Simulation summary

the CH3 adsorbate on Rh(111) was studied in rev-vdW-DF2, where its shortest bond from adsorbate C to surface Rh equals 2.25 Å and its C-H bond length within the adsorbate equals 1.12 Å.
Within rev-vdW-DF2, Hacac adsorbed on Al/Rh-terminated RhAl(110) (Hacac: acetylacetone (enol)) is found to have a shortest bond from adsorbate C to surface Rh of 2.20 Å, a shortest bond from adsorbate O to surface Al of 1.88 Å, a longest C-C bond length within the adsorbate of 1.52 Å and a longest C-O bond length within the adsorbate of 1.49 Å.
Within rev-vdW-DF2, CO on Si-terminated RhSi(011) in the MnP structure, indexed with b < a < c is found to have a shortest bond from adsorbate C to surface Rh of 2.01 Å and a C-O bond length within the adsorbate of 1.17 Å.